With DFT-HSE06, we obtain for the point defect Si(Hf) in orthorhombic hafnium dioxide (space group Pca2₁) (charge -1, spin 1/2, about C1 symmetry, nucleus: O with 3 Hf at 2.06 to 2.12 Å, 2.79 Å from the atom with the most spin) (remark: the electron may be partly the host's own) a ¹⁷O HFC principal value A_ii (lowest in magnitude) of -20.6 MHz, a ¹⁷O principal hyperfine coupling constant (middle by magnitude) of -20.6 MHz, an oxygen-17 hyperfine interaction tensor eigenvalue farthest from zero of -31.3 MHz and a core-polarization contribution to the ¹⁷O isotropic hyperfine coupling constant of 2.27 MHz.
Calculations on the point defect Pt(Ga) in monoclinic IGZO (space group P2/m) (Ga and Zn ordered in rows, charge +2, spin 1/2, about C1 symmetry, nucleus: O with 1 Pt at 1.91 Å, 1 Ga at 1.93 Å and 1 Zn at 2.13 Å, 1.91 Å from the atom with the most spin) with DFT-HSE06 yield a ¹⁷O HFC principal value A_ii (lowest in magnitude) of -11.3 MHz, a ¹⁷O principal hyperfine coupling constant (middle by magnitude) of -14.4 MHz, an oxygen-17 hyperfine interaction tensor eigenvalue farthest from zero of -85.7 MHz and a core-polarization contribution to the ¹⁷O isotropic hyperfine coupling constant of 18.5 MHz.
With DFT-HSE06, we obtain for the F(O)–Sn(Si) center in alpha-quartz silicon dioxide (space group P3₂21) (charge 0, spin 1/2, about C1 symmetry, nucleus: O with 2 Si at 1.62 to 1.63 Å, 3.15 Å from the atom with the most spin) a ¹⁷O HFC principal value A_ii (lowest in magnitude) of -15.8 MHz, a ¹⁷O principal hyperfine coupling constant (middle by magnitude) of -15.9 MHz, an oxygen-17 hyperfine interaction tensor eigenvalue farthest from zero of -25.8 MHz and a core-polarization contribution to the ¹⁷O isotropic hyperfine coupling constant of 2.21 MHz.
With DFT-HSE06, we obtain for the In(Zn)–v(Zn) center in wurtzite zinc(II) oxide (charge +1, spin 1, about Cs symmetry, nucleus: O with 3 Zn at 2.00 to 2.02 Å, with the most spin, mean of 2 alike) a ¹⁷O HFC principal value A_ii (lowest in magnitude) of 36.1 MHz, a ¹⁷O principal hyperfine coupling constant (middle by magnitude) of 36.3 MHz, an oxygen-17 hyperfine interaction tensor eigenvalue farthest from zero of -154 MHz and a core-polarization contribution to the ¹⁷O isotropic hyperfine coupling constant of 54.7 MHz.
Calculations on the point defect P(Si) in hafnon (hafnium orthosilicate) (charge -2, spin 1/2, about C1 symmetry, nucleus: O with 2 Hf at 1.93 to 2.01 Å, 2.62 Å from the atom with the most spin) with DFT-HSE06 (remark: this charge is never the stable one) yield a ¹⁷O HFC principal value A_ii (lowest in magnitude) of -28.0 MHz, a ¹⁷O principal hyperfine coupling constant (middle by magnitude) of -28.3 MHz, an oxygen-17 hyperfine interaction tensor eigenvalue farthest from zero of -37.4 MHz and a core-polarization contribution to the ¹⁷O isotropic hyperfine coupling constant of 1.74 MHz.
Calculations on the point defect Oᵢ in hexagonal lanthanum(III) oxide (charge +1, spin 1/2, about Ci symmetry, nucleus: O with 1 O at 1.32 Å and 3 La at 2.55 to 2.60 Å, part of the defect and with the most spin, mean of 2 alike) with DFT-HSE06 (remark: this charge is never the stable one) yield a ¹⁷O HFC principal value A_ii (lowest in magnitude) of 37.9 MHz, a ¹⁷O principal hyperfine coupling constant (middle by magnitude) of 41.1 MHz, an oxygen-17 hyperfine interaction tensor eigenvalue farthest from zero of -193 MHz and a core-polarization contribution to the ¹⁷O isotropic hyperfine coupling constant of 63.7 MHz.
With DFT-HSE06, we obtain for the Ge(Al)–v(O) center in alpha-aluminium oxide (charge 0, spin 1/2, about C1 symmetry, nucleus: O with 3 Al at 1.84 to 1.97 Å and 1 Ge at 1.95 Å, 1.95 Å from the atom with the most spin) a ¹⁷O HFC principal value A_ii (lowest in magnitude) of -48.1 MHz, a ¹⁷O principal hyperfine coupling constant (middle by magnitude) of -48.6 MHz, an oxygen-17 hyperfine interaction tensor eigenvalue farthest from zero of -71.9 MHz and a core-polarization contribution to the ¹⁷O isotropic hyperfine coupling constant of 5.25 MHz.
With DFT-HSE06, we obtain for Mg on In's site in bixbyite In2O3 (space group Ia-3) (charge +1, spin 1, on the In site with 6 O at a mean 2.19 Å, about C1 symmetry, nucleus: O with 1 Mg at 2.08 Å and 3 In at 2.19 to 2.32 Å, 3.39 Å from the atom with the most spin) (remark: a lower, rearranged state exists) a ¹⁷O HFC principal value A_ii (lowest in magnitude) of 0.37 MHz, a ¹⁷O principal hyperfine coupling constant (middle by magnitude) of 0.60 MHz, an oxygen-17 hyperfine interaction tensor eigenvalue farthest from zero of -55.5 MHz and a core-polarization contribution to the ¹⁷O isotropic hyperfine coupling constant of 16.3 MHz.
With DFT-HSE06, we obtain for the point defect v(Ga) in beta-gallia (charge +2, spin 3/2, on the Ga site with 4 O at a mean 1.84 Å, about C1 symmetry, nucleus: O with 1 O at 1.31 Å, 6.47 Å from the atom with the most spin) (remark: a lower, rearranged state exists; the state is in doubt; the ground state is unsure) a ¹⁷O HFC principal value A_ii (lowest in magnitude) of 15.7 MHz, a ¹⁷O principal hyperfine coupling constant (middle by magnitude) of 18.6 MHz, an oxygen-17 hyperfine interaction tensor eigenvalue farthest from zero of -88.7 MHz and a core-polarization contribution to the ¹⁷O isotropic hyperfine coupling constant of 30.1 MHz.
Calculations on the point defect La(Hf) in monoclinic ordered Hf₀.₅Zr₀.₅O₂ (space group Pc) (polar orthorhombic phase, Hf and Zr in alternate (001) planes, charge +1, spin 1, about C1 symmetry, nucleus: O with 1 O at 2.08 Å, 1 Hf at 2.11 Å, 1 Zr at 2.12 Å and 1 La at 2.32 Å, 5.25 Å from the atom with the most spin) with DFT-HSE06 (remark: a lower, rearranged state exists; the defect's images may have set the spin's place) yield a ¹⁷O HFC principal value A_ii (lowest in magnitude) of 14.3 MHz, a ¹⁷O principal hyperfine coupling constant (middle by magnitude) of 14.6 MHz, an oxygen-17 hyperfine interaction tensor eigenvalue farthest from zero of -117 MHz and a core-polarization contribution to the ¹⁷O isotropic hyperfine coupling constant of 37.8 MHz.
Calculations on the point defect Cᵢ in monoclinic zirconium oxide (space group P2₁/c) (charge -1, spin 1/2, about C1 symmetry, nucleus: O with 3 Zr at 2.04 to 2.16 Å, 2.67 Å from the atom with the most spin) with DFT-HSE06 (remark: this charge is never the stable one) yield a ¹⁷O HFC principal value A_ii (lowest in magnitude) of -7.30 MHz, a ¹⁷O principal hyperfine coupling constant (middle by magnitude) of -7.40 MHz, an oxygen-17 hyperfine interaction tensor eigenvalue farthest from zero of -22.9 MHz and a core-polarization contribution to the ¹⁷O isotropic hyperfine coupling constant of 4.12 MHz.